## BiScS3 [P21/m], Sc vacancy, in the growth that favours it most
r2SCAN+rVV10 with HSE06 band edges results
remark: further charges may be stable
charge-state +3 formation energy (E$_{F}$ at the VB maximum): 1.54 eV
charge-state +2 formation energy (E$_{F}$ at the VB maximum): 2.23 eV
charge-state +1 formation energy (E$_{F}$ at the VB maximum): 1.86 eV
charge-state -1 formation energy (E$_{F}$ at the VB maximum): 2.71 eV
charge-state -3 formation energy (E$_{F}$ at the VB maximum): 3.78 eV